First-principles data

## Ba5HfN4F2 (Amm2)
r²SCAN shifted to the HSE06 gap results
refractive index na at 589 nm: 2.57
b-axis refractive index at 589 nm: 2.66
refractive index nc at 589 nm: 2.41